Within rev-vdW-DF2, (CH3)3CNH2 adsorbed on Rh(111) precovered with 6.0 Cl per nm² (1.01 nm² cell) is found to have an adsorbate net charge from Bader charge analysis of 0.21 e, an adsorption-induced work function shift Δφ of -0.72 eV and a wavenumber of the stiffest harmonic adsorbate mode of 3321 1/cm.